{"compound": "(101) surface of α-cristobalite SiO2 with 4.9 Q³ silanols per nm²", "system": "reaction O-SnCl3* + NH3 → O-SnCl2(NH2)* + HCl (co-reactant's ligand exchange; following O-H* + SnCl4 → O-SnCl3* + HCl; the grafted Sn is bonded to one O of the surface), slab area 1.63 nm² per cell", "method": "HSE06-D3(BJ)//r²SCAN+rVV10", "remark": "r2SCAN+rVV10 missed its lab check on barriers; a lower path may exist", "activation barrier (from the adsorbed state) [eV]": 1.40, "transition-state energy (relative to the separated reactants) [eV]": 0.04, "reverse barrier (from the adsorbed products) [eV]": 0.09, "overall barrier (largest rise from any state to a later one, desorption included) [eV]": 1.82}
{"compound": "otherwise H-covered Ge(110)", "system": "reaction SnCl3* + H* → SnCl2* + HCl(g) (elimination from an adsorbed fragment; the group's Cl leaves with the other site's H) at two bonded surface atoms (Ge-SnCl3 and Ge-H), 1.36 nm² cell", "method": "RPBE//r²SCAN+rVV10", "remark": "not checked against measurements; no saddle was found; the path's product lies well above the lowest", "activation barrier [eV]": 1.29}